Q: What does BLYP give for Fe5PtPdNi3 [Amm2]?
A: The density of states within about 0.2 eV of the Fermi energy is 0.589 states/eV per atom, the degree of spin polarisation around E_F is -48.00 % and the largest atomic spin magnetic moment is 2.741 μB.

Q: What does r2SCAN+SOC give for K on the Ba site (site 1 of 2) in Ba2PtCu [R3m] (1 out of 14)?
A: The density of states within about 0.4 eV of the Fermi energy is 0.669 states/eV per atom.

Task: estimate the SG4 result for the (110) Mg3Y4Ru2 surface [P2/m] (3.4 Å slab).
Answer: work function 3.03 eV

Q: What does BLYP give for a (010) film of Ag3O4 (about 9 Å thick, with S for the outermost O)?
A: The density of states within about 0.2 eV of the Fermi energy is 0.385 states/eV per atom.

Q: What does DFT-r2SCAN give for Ta12OsRu3 [I4/mmm]?
A: The formation energy per atom is -0.31 eV/atom.

Q: What does BLYP give for the (110) MgHfZrZn surface [P4mm] (6.5 Å slab)?
A: The work function is 2.64 eV.

Q: What does vdW-DF-cx give for Hg on the Zn site (site 5 of 6) in Zn6STe5 [Pm] (1 out of 12) (remark: doubtful: it includes the strain energy of another functional's geometry)?
A: The energy of substitution is 0.86 eV.

Task: estimate the SevenNet-l3i5 (machine-learned potential) result for Nb2SnO6 [C2/m].
Answer: Debye temperature from elastic constants 367.5 K

Q: What does DFT-HSE06 give for Br on the S site (site 2 of 2) in Y4AgSeS2 [P2/m] (1 out of 8)?
A: The density of states within about 0.4 eV of the Fermi energy is 0.450 states/eV per atom.

Q: What does DFT-PBEsol give for a thin (11-20)-oriented layer of TiSe (around 8 Å in thickness)?
A: The calculated energy band gap is 0.00 eV.

Task: estimate the TPSS result for a neutral Ba vacancy defect in BaAgSn [P4/nmm] (supercell of 24 atoms).
Answer: density of states within about 0.4 eV of the Fermi energy 0.692 states/eV per atom

Task: estimate the DFT-HSE06 result for UNCl [P4/nmm].
Answer: largest atomic spin magnetic moment 1.940 μB